First-principles data

| Compound | Symmetry | Theory | Result |
|---|---|---|---|
| Ga6Pt4Ba | P-6m2 | DFT (r2SCAN) | interband ε2 (3 eV) 9.1; interband ε2 (5 eV) 8.1 |
| In3PtSr3Ge2 | P-62m | DFT (r2SCAN) | interband ε2 (3 eV) 14; interband ε2 (5 eV) 5.3 |
| InCu2Pd5La2 | P4/mbm | DFT (r2SCAN) | interband ε2 (0.5 eV) 58; interband ε2 (0.75 eV) 42; interband ε2 (1 eV) 35; interband ε2 (1.25 eV) 23; interband ε2 (1.5 eV) 23; interband ε2 (2 eV) 22 |
| SnIrZr | F-43m | DFT (r2SCAN) | interband ε2 (3 eV) 26; interband ε2 (5 eV) 19 |
| ZnAgBa2 | Amm2 | DFT (r2SCAN) | interband ε2 (3 eV) 5.3; interband ε2 (5 eV) 2.7 |
| PtRhMo2 | Pmm2 | DFT (r2SCAN) | interband ε2 (0.5 eV) 49; interband ε2 (0.75 eV) 49; interband ε2 (1 eV) 40; interband ε2 (1.25 eV) 37; interband ε2 (1.5 eV) 30; interband ε2 (2 eV) 34 |
| Rh2GeAs | Pmn21 | DFT (r2SCAN) | interband ε2 (3 eV) 17; interband ε2 (5 eV) 12 |
| Ga6AgCa | P4/mmm | DFT (r2SCAN) | interband ε2 (0.5 eV) 68; interband ε2 (0.75 eV) 41; interband ε2 (1 eV) 34; interband ε2 (1.25 eV) 29; interband ε2 (1.5 eV) 24; interband ε2 (2 eV) 22 |
| In6Ag2Sr | P4/mmm | DFT (r2SCAN) | interband ε2 (3 eV) 7.5; interband ε2 (5 eV) 1.7 |
| ZrCuSiAs | P4/nmm | DFT (r2SCAN) | interband ε2 (0.5 eV) 30; interband ε2 (0.75 eV) 30; interband ε2 (1 eV) 23; interband ε2 (1.25 eV) 21; interband ε2 (1.5 eV) 20; interband ε2 (2 eV) 18 |
| Pd4Ti3P4 | Pm | DFT (r2SCAN) | interband ε2 (0.5 eV) 32; interband ε2 (0.75 eV) 34; interband ε2 (1 eV) 36; interband ε2 (1.25 eV) 33; interband ε2 (1.5 eV) 27; interband ε2 (2 eV) 22 |
| La2Al17 | R-3m | DFT (r2SCAN) | interband ε2 (0.5 eV) 215; interband ε2 (0.75 eV) 127; interband ε2 (1 eV) 89; interband ε2 (1.25 eV) 65; interband ε2 (1.5 eV) 53; interband ε2 (2 eV) 30 |
| RhSrP | P213 | DFT (r2SCAN) | interband ε2 (0.5 eV) 34; interband ε2 (0.75 eV) 31; interband ε2 (1 eV) 32; interband ε2 (1.25 eV) 24; interband ε2 (1.5 eV) 16; interband ε2 (2 eV) 17 |
| Ti2Hf2N3 | C2/m | DFT (r2SCAN) | interband ε2 (0.5 eV) 68; interband ε2 (0.75 eV) 39; interband ε2 (1 eV) 32; interband ε2 (1.25 eV) 21; interband ε2 (1.5 eV) 19; interband ε2 (2 eV) 16 |
| HfFeNi4 | F-43m | DFT (r2SCAN) | interband ε2 (3 eV) 16; interband ε2 (5 eV) 7.4 |
| ZrNiRu2B | P4/mmm | DFT (r2SCAN) | interband ε2 (0.5 eV) 13; interband ε2 (0.75 eV) 14; interband ε2 (1 eV) 18; interband ε2 (1.25 eV) 27; interband ε2 (1.5 eV) 26; interband ε2 (2 eV) 23 |